Simulation summary

Ag3GaI4 (silver gallium iodide) in P2_1/m was studied in r2SCAN+rVV10, where its volumetric mass density equals 5.68 g/cm^3, its E_compound − E_competing phases equals 126 meV per atom and its cohesive energy equals 2.53 eV per atom.